Simulation summary

formula	case	functional	remark	nitrogen-silicon distance in the activated complex (bond being broken) [angstrom]	TS imaginary mode frequency with a frozen slab (absolute value) [cm^-1]	Bader charge on the adsorbate in the transition state (net) [e]	zero-point energy contribution to the forward activation barrier [eV]
reaction SiH3N(CH3)2* → N(CH3)2* + SiH3* on Si-terminated CoSi2(111) precovered with 4.0 (Cp) per nm²	supercell area of 1.49 nm²	rev-vdW-DF2	the layer has a lower arrangement that the search missed; the barrier may be too high, as the path starts above the reactants' lowest state; the barrier may be too low, as DFT didn't follow the whole path	2.54	151	0.04	-0.09